Simulation summary

Formula & System & Functional & Remark & Interlayer binding energy per unit area per interface [meV Å⁻²] \\
\hline
4-layer stack of BN in Ab Bc Cb Ba stacking & sites labeled bottom to top, uppercase for anions and lowercase for cations & LDA & not checked against measurements; the LDA lacks long-range dispersion & 10.21 \\